Task: estimate the DFT (PBEsol) result for V(Nb)^{×} (site 1 of 5) in TaNb12Sb3 [Pmmm] (32-atom cell).
Answer: DOS near EF (about ±0.4 eV) 0.837 states/eV per atom

Task: estimate the HSE06 hybrid DFT result for V(Ni)^{×} in NbIrNi4 [F-43m] (24-atom cell).
Answer: DOS near EF (about ±0.4 eV) 0.368 states/eV per atom, spin polarisation in the vicinity of the Fermi level 4.19 % and maximum atom-resolved spin moment 0.910 μB

Task: estimate the DFT (PBEsol) result for Ta3Ru4Al [P4/mmm].
Answer: DOS near EF (about ±0.4 eV) 0.611 states/eV per atom

Task: estimate the r2SCAN+D3(BJ)-ATM+SOC result for N substituting for C in Ta4GaAlC2 [P-6m2] (1 in 8).
Answer: DOS near EF (about ±0.4 eV) 0.339 states/eV per atom